interstitial B at the coincidence interface of Si-terminated CoSi2(111) with N-terminated wurtzite AlN(000-1), area per solute 1.10 nm², supercell with 9:13 surface cells, rotation angle 13.9°, in-plane strains in AlN of 0.7% and 0.7% by PBEsol (remark: not checked against measurements; an idealized interface, with no sites tried inside the AlN; it's nearly two separate defects in one place; may depend strongly on the coverage) -> segregation energy from its most stable form, which pushes one Co off its site into an interstice, in bulk CoSi2 (negative if bound) (most stable site) -0.94 eV
interstitial N at the coincidence interface of Si-terminated CoSi2(111) with two sheets of graphene, a single solute atom per 1.10 nm², 3:7 in-plane cell ratio, misoriented by 10.9°, graphene strained 0.1%/0.1% by rev-vdW-DF2 (remark: not checked against measurements; an idealized interface, with no sites tried inside the graphene) -> segregation energy from its most stable form, which pushes one Co off its site into an interstice, in bulk CoSi2 (negative if bound) (most stable site) -1.14 eV